Simulation summary

HSE06 gives Cu2PdAuSn2 [P4/nmm] a near-Fermi-level density of states (DOS, window half-width ≈ 0.4 eV) of 0.272 states/eV per atom.
r2SCAN+rVV10 predicts that Si9C7 [P3m1] (at 4 GPa) has a near-Fermi-level density of states (DOS, window half-width ≈ 0.4 eV) of 0.187 states/eV per atom.